Calculated properties

## amorphous SiO2 with 4.1 OH per nm², reaction Ru(PhEt)(Et-chd) → Ru(PhEt)* + Et-chd (with further changes of bonds; Ru(PhEt)(Et-chd) = (1-ethyl-1,4-cyclohexadiene)(ethylbenzene)ruthenium), 1.45 nm² cell
r²SCAN+rVV10 results
remark: this method missed its lab check on barriers; a higher saddle may lie on the way; a lower path may exist; one patch of a glass that a learned potential made; other bonds change too; the products lie above the transition state; the slab has a lower form
saddle-point energy relative to the isolated reactants: 0.31 eV